Simulation summary

PBEsol run on α-quartz SiO2(0001) slab with geminal silanols at 9.7 per nm², band of the O-H stretch of hydrogen-bonded OH bonded to Si (the higher in wavenumber of 2 such; one mode per cell) at the reacting site after the step O-H* + SiMe3(NMe2) → O-SiMe3* + HNMe2, 1.4 nm² cell (remark: not checked against measurements; the product may have lower forms; rough, from few k-points) finished: IR band intensity per simulation cell (sum over both field directions parallel to the surface) = 1800 km/mol